When Ni in an interstitial position in Zn4SeS3 in P-43m (chemically ordered alloy) is calculated with r2SCAN, the dNN(Ni–S) at q = +2 is 2.58 Å, the dNN(Ni–S) at q = +1 is 2.22 Å and the dNN(Ni–S) at q = 0 is 2.23 Å.